First-principles data

Cd6S3SeTe2 [P3m1], +3% biaxial strain in the (0001) plane by PET-MAD-S 1.6 (machine-learned potential) → E_strained − E_unstrained 11.81 meV/atom, mean in-plane stress (negative in compression) 2.080 GPa
MgZn5Se6 [R3] by DFT (PBE) → theoretical band gap Eg 1.48 eV